Simulation summary

Compound  Symmetry  Functional  Unscreened plasma energy of free electrons [eV]  Least unscreened plasma energy over polarisations [eV]  Lowest plasmon [eV]  Plasmonic quality −ε1/ε2 at 633 nm  Sunlight absorbed by an opaque piece [%]  Daylight through a 10 nm film [%]
Bi2Pd8Si  C2/m  r²SCAN  4.33  3.27  12.27  0.31  38  29